amorphous SiO2 with 4.1 OH per nm², reaction O-H* + Zr(NMe2)4 → O-Zr(NMe2)3* + HNMe2 (first ligand exchange), 1.45 nm² cell / r2SCAN+rVV10 (remark: not checked against measurements; one patch of a glass that a learned potential made) / reactant adsorption energy (negative if bound): -1.13 eV / overall reaction energy at the most favourable site found (isolated reactants → isolated products): -1.89 eV